DFT results

ScPd2Ni (space group P4/mmm), spins alternating (110) planes
functional: PBEsol
density of states within about 0.4 eV of the Fermi level: 0.934 states/eV per atom
largest spin moment on one atom: 0.000 μB
energy relative to the ferromagnetic start: -4.27 meV per Ni atom

UAs2 (space group Pnma)
functional: r²SCAN
density of states within about 0.4 eV of the Fermi level: 0.713 states/eV per atom
spin polarisation near the Fermi level: 82.99 %
largest spin moment on one atom: 2.031 μB
lab value: UAs2 (tetragonal, P4/nmm): ordered moment = 1.6 μB (for U, neutron diffraction)